Calculated properties

We ran DFT (PBEsol) on AlTlPAs (Pmm2) and found that its density is 5.662 g/cm³, its mean distance to the nearest neighbour is 2.466 Å, its lattice constant a is 4.100 Å, its lattice constant b is 4.135 Å, its lattice constant c is 5.835 Å and its mean distance from the Tl site to its 4 nearest neighbours is 2.618 Å.